Simulation summary

With PBEsol on r2SCAN+rVV10 geometries, we obtain for a perovskite cell of 8 SrTiO3 units with co-substitution of 1 Sr by Na and 1 Ti by Nb (single SQS, zero stress, space group Cm, pseudocubic a ≤ b ≤ c) (remark: not checked against measurements) an average Born effective charge of Sr along the a axis of 2.53 e, a ⟨Z*_bb⟩ of Sr of 2.53 e, a mean cc component of the Born effective charge tensor of Sr of 2.53 e, an average Born effective charge of Na along the a axis of 1.14 e, a ⟨Z*_bb⟩ of Na of 1.17 e and a mean cc component of the Born effective charge tensor of Na of 1.17 e. Calculations on a perovskite (SrHfO3)_8 cell with 1 O missing and In occupying 2 of the Hf positions (lowest-energy ordering sampled, stress-free Pm structure, pseudocubic axes labeled so that a ≤ b ≤ c) with PBEsol on r2SCAN+rVV10 geometries (remark: not checked against measurements) yield an average Born effective charge of Sr along the a axis of 2.52 e, a ⟨Z*_bb⟩ of Sr of 2.47 e, a mean cc component of the Born effective charge tensor of Sr of 2.49 e, an average Born effective charge of Hf along the a axis of 5.67 e, a ⟨Z*_bb⟩ of Hf of 5.61 e and a mean cc component of the Born effective charge tensor of Hf of 5.58 e. With PBEsol on r2SCAN+rVV10 geometries, we obtain for perovskite SrTiO3 with 4 Sr replaced by Pb in a supercell of 8 formula units (stress-free crystal modeled by one SQS with P42mc symmetry, pseudocubic lattice constants a ≤ b ≤ c) (remark: not checked against measurements) an average Born effective charge of Sr along the a axis of 2.69 e, a ⟨Z*_bb⟩ of Sr of 2.69 e, a mean cc component of the Born effective charge tensor of Sr of 2.65 e, an average Born effective charge of Pb along the a axis of 3.55 e, a ⟨Z*_bb⟩ of Pb of 3.55 e and a mean cc component of the Born effective charge tensor of Pb of 3.60 e. Calculations on perovskite SrTiO3 with 1 Nd for Sr and 1 Al for Ti in 8 formula units (one quasi-random cell, stress-free, space group P1, pseudocubic axes a ≤ b ≤ c) with PBEsol on r2SCAN+rVV10 geometries (remark: not checked against measurements) yield an average Born effective charge of Sr along the a axis of 2.56 e, a ⟨Z*_bb⟩ of Sr of 2.57 e, a mean cc component of the Born effective charge tensor of Sr of 2.57 e, an average Born effective charge of Nd along the a axis of 3.90 e, a ⟨Z*_bb⟩ of Nd of 4.18 e and a mean cc component of the Born effective charge tensor of Nd of 4.21 e.